DFT results

## Pd3PtTe8 (C2/m, No. 12), neutral platinum on the palladium site (PtPd) (site 1 of 2), 36-atom cell, from the pure elements
r²SCAN results
formation energy E_f: -0.26 eV

## Pb6CdSnS8 (P2/m), neutral Pb vacancy (site 1 of 4), 32-atom cell, from the pure elements
GGA-PBEsol results
formation energy E_f: 1.39 eV

## In6YZn (P4/mmm, No. 123), neutral zinc on the yttrium site (ZnY), 32-atom cell, from the pure elements
r²SCAN results
formation energy E_f: 2.57 eV

## MgAl2Se4 (I-4), neutral Al interstitial, 35-atom cell, from the pure elements
r²SCAN results
formation energy E_f: 3.38 eV

## V9W4 (R-3m, No. 166), neutral missing vanadium atom (Va_V) (6-fold site), 52-atom cell, V-rich
GGA-PBEsol results
formation energy E_f: 2.35 eV

## Ba6Au2Al (Fmmm), neutral Ba vacancy (9-fold site), 27-atom cell, from the pure elements
PET-MAD-S 1.6 (machine-learned potential) results
formation energy E_f: 1.09 eV

## C6HfTa5 (P4/mmm, No. 123), neutral hafnium on the tantalum site (HfTa) (site 2 of 3), 48-atom cell, from the pure elements
GGA-PBEsol results
remark: doubtful
formation energy E_f: -0.78 eV

## As3Sn3Y10 (P-62m, No. 189), neutral missing tin atom (VSn), 32-atom cell, from the pure elements
HSE results
remark: doubtful: it includes the strain energy of another functional's geometry
formation energy E_f: 3.62 eV

## Pd12SbSc3 (P4/mmm, No. 123), neutral missing scandium atom (VSc) (site 2 of 2), 32-atom cell, from the pure elements
vdW-DF3-opt2 results
remark: doubtful: it includes the strain energy of another functional's geometry
formation energy E_f: 5.24 eV

## Ba2ScPbO6 (Fm-3m), neutral C interstitial, 30-atom cell, from the pure elements
GGA-PBEsol results
formation energy E_f: -3.11 eV

## Au4GeZn (Fddd, No. 70), neutral missing germanium atom (VGe), 36-atom cell, from the pure elements
GGA-PBEsol results
formation energy E_f: 0.60 eV

## CdSSeZn (P3m1, No. 156), neutral missing selenium atom (VSe) (site 1 of 4), 48-atom cell, from the pure elements
r²SCAN results
formation energy E_f: 2.31 eV

## Al4SiSr2Zn3 (P-4m2, No. 115), neutral zinc self-interstitial (Zn_i), 30-atom cell, from the pure elements
r²SCAN results
formation energy E_f: 2.26 eV

## Mg2O7SrTi2 (Imm2, No. 44), neutral magnesium on the titanium site (MgTi), 24-atom cell, from the pure elements
GGA-PBEsol results
formation energy E_f: 6.13 eV

## BaGeMg (P213, No. 198), neutral missing barium atom (VBa), 24-atom cell, from the pure elements
PET-OMat-S (machine-learned potential) results
formation energy E_f: 2.69 eV

## Ge3Si (C2, No. 5), neutral silicon on the germanium site (SiGe) (site 5 of 5), 24-atom cell, Ge-rich
MS1 results
remark: doubtful: it includes the strain energy of another functional's geometry
formation energy E_f: -0.64 eV

## CdS6Zn5 (Cm, No. 8), neutral missing sulfur atom (VS) (site 4 of 6), 48-atom cell, from the pure elements
GGA-PBEsol results
formation energy E_f: 3.50 eV

## ZrSnS2Te2 (P-3m1), neutral H interstitial, 24-atom cell, from the pure elements
rev-vdW-DF2 results
formation energy E_f: 0.52 eV

## In5Ga2As2Sb5 (R3m), neutral Sb vacancy (site 2 of 5), 42-atom cell, from the pure elements
r²SCAN results
formation energy E_f: 2.81 eV

## Bi5Cu2O12 (C2/m, No. 12), neutral missing bismuth atom (VBi) (site 2 of 3), 38-atom cell, from the pure elements
MACE-MPA-0 (machine-learned potential) results
formation energy E_f: 4.90 eV

## AuLaYZn (P4mm, No. 99), neutral gold self-interstitial (Au_i), 32-atom cell, from the pure elements
GGA-PBEsol results
formation energy E_f: 0.33 eV

## Ga3NP2 (Imm2, No. 44), neutral missing gallium atom (VGa) (next to 1 N), 30-atom cell, from the pure elements
HSE results
remark: doubtful: it includes the strain energy of another functional's geometry
formation energy E_f: 4.66 eV

## CaPt2AlSi (P4/nmm), neutral Pt vacancy (4-fold site), 30-atom cell, from the pure elements
r2SCAN+SOC results
remark: doubtful: it includes the strain energy of another functional's geometry
formation energy E_f: 1.83 eV

## Ru4Zn2GaGe (P4/mmm), neutral Zn vacancy (site 1 of 2), 32-atom cell, from the pure elements
GGA-PBEsol results
formation energy E_f: 2.06 eV

## Ti4AlSiC2 (P-6m2), neutral C interstitial, 32-atom cell, from the pure elements
r2SCAN+rVV10 results
formation energy E_f: 1.18 eV

## AsO6PbPt (P312, No. 149), neutral copper at an interstitial site (Cu_i), 27-atom cell, from the pure elements
GGA-PBEsol results
formation energy E_f: 0.10 eV

## Al2As5BIn2 (R3m, No. 160), neutral missing indium atom (VIn) (site 2 of 2), 40-atom cell, from the pure elements
HSE results
remark: doubtful
formation energy E_f: 3.04 eV

## AsCaCu (P31m, No. 157), neutral missing arsenic atom (VAs) (next to 6 Ca and 3 Cu), 27-atom cell, from the pure elements
DFT-LDA results
remark: doubtful: it includes the strain energy of another functional's geometry
formation energy E_f: 3.58 eV

## HfPd2Ti3 (P4mm, No. 99), neutral missing palladium atom (VPd) (8-fold site), 24-atom cell, from the pure elements
PET-MAD-S 1.6 (machine-learned potential) results
formation energy E_f: 2.20 eV

## BaIn6Zn (P4/mmm, No. 123), neutral hydrogen at an interstitial site (H_i), 32-atom cell, from the pure elements
AM05 results
remark: doubtful: it includes the strain energy of another functional's geometry
formation energy E_f: 0.45 eV

## iron digermanide (P42/mnm, No. 136), neutral missing iron atom (VFe), 24-atom cell, Ge-rich
AM05 results
remark: doubtful: it includes the strain energy of another functional's geometry
formation energy E_f: 2.02 eV

## Pb3S4Sn (Pm, No. 6), neutral tin self-interstitial (Sn_i), 32-atom cell, from the pure elements
optB88-vdW results
remark: doubtful: it includes the strain energy of another functional's geometry
formation energy E_f: 2.19 eV